{"compound": "Si vacancy near the interface of SiO₂ on the (11̄00) face of 4H-SiC", "system": "2.1 Å past interface 2 into 4H-SiC, position bonded to 4 carbon atoms", "method": "HSE", "remark": "one site in one model; one charge is only metastable; this method missed its lab check", "vertical -2 → -3 trap level referenced to the VBM of 4H-SiC [eV]": 3.60, "Franck-Condon shift in the final state of the -2 → -3 charge transition [eV]": 0.43, "vertical -3 → -2 trap level referenced to the VBM of 4H-SiC [eV]": 2.72, "Franck-Condon shift in the final state of the -3 → -2 charge transition [eV]": 0.45, "configuration-coordinate difference ΔQ between the -2 and -3 charge states [amu^½ Å]": 1.0}